Computed values

When Sc2MgPd9 (No. 123) is calculated with DFT (r2SCAN), the average volume per atom is 15.5 Å3/atom.
When V6GaSi (Amm2) is calculated with DFT (r2SCAN), the normalized volume derivative of the magnetic moment, (V/M)(dM/dV) is 8.44 and the bulk modulus is 173 GPa.